CsNaAu (Cmcm) by r2SCAN, for the best-conducting or the mean polarisation (remark: above a zero of ε1 at 0.92 eV that is too damped to count) => lowest plasmon energy (best-conducting or mean polarization) 6.78 eV
Ca2HfNF5 (Imm2) by r2SCAN => cell volume per atom 12.8 Å3/atom
TiOF (P2<sub>1</sub>/c) by r2SCAN+rVV10 (remark: the magnetic order is undecided) => maximum atomic magnetic moment μ<sub>max</sub> 0.68 Bohr magnetons, saturation magnetisation μ_0M_s 0.34 T, abs((N_↑ − N_↓)/(N_↑ + N_↓)) at E<sub>F</sub> 100 %, energy change from FM to the most stable non-FM ordering 2 meV per magnetic atom
CrSb<sub>2</sub>S<sub>4</sub>I (C2/m) by r2SCAN+rVV10 (remark: or more) => hole effective mass in the heaviest direction 50 m₀